Simulation summary

When NiAs2O4 (space group P4_2/mbc, No. 135) is calculated with r2SCAN+U, the volume is 13.8 Å³/atom.
We ran DFT (r2SCAN) on Au4Pd3Sr2 (space group Fmmm, No. 69) and found that its volume is 20.3 Å³/atom.
When InCaP (space group Pnma, No. 62) is calculated with r2SCAN+rVV10, the volume is 25.3 Å³/atom.
We ran r2SCAN+rVV10 on SnGeTeSe (space group R3m, No. 160) and found that its volume is 30.1 Å³/atom.
When ordered Sr0.5Ca0.5Ir2 (space group F-43m, No. 216) is calculated with DFT (r2SCAN), the volume is 18.4 Å³/atom.
When VAuK2S4 (space group Fddd, No. 70) is calculated with r2SCAN+rVV10, the volume is 25.4 Å³/atom.
We ran DFT (r2SCAN) on In3PdMg6 (space group P2_1/m, No. 11) and found that its volume is 21.1 Å³/atom.
We ran DFT (r2SCAN) on Ba2Pt3CuGe4 (space group P-4m2) and found that its volume is 20.7 Å³/atom.
We ran DFT (r2SCAN) on AuSc4Se3 (space group P2/c) and found that its volume is 20.8 Å³/atom.
We ran r2SCAN+rVV10 on Gd4BCl5 (space group C2/m) and found that its volume is 24.9 Å³/atom.
We ran DFT (r2SCAN) on Ga3Mn2Ti3 (space group P-62m, No. 189) and found that its volume is 15.4 Å³/atom.
When LaB2O4F (space group Pbca, No. 61) is calculated with DFT (r2SCAN), the volume is 12.0 Å³/atom.